Computed values

Crystal	Symmetry	Case	Method	D(E) averaged from about 0.4 eV below to about 0.4 eV above EF [states/eV per atom]
La2Au3	I4/mmm	In_Au defect (next to 6 Au and 8 La), substituted fraction x = 1/15	r2SCAN meta-GGA	0.575
PtAl4Si	P4/mmm	Va_Si^0 defect, cell size N_atoms = 24	SCAN+rVV10	0.288